Calculated properties

Compound; Case; Functional; Remark; Shortest bond length Hf-N [Å]; Longest bond length Hf-N [Å]; Bond length Hf-F (to the surface) [Å]; Height above the adsorbate-free surface's top heavy atom [Å]
amorphous HfO2 surface at a coverage of 6.7 F atoms per nm²; Hf atom (bonded to 4 N, and to F of the surface) of intact adsorbed Hf(NMe2)4, adsorbate coverage of 0.84 per nm²; r2SCAN+rVV10; "one small patch, and a learned potential made the glass; the surface is metastable, as it has a lower form"; 2.02; 2.18; 2.24; 0.1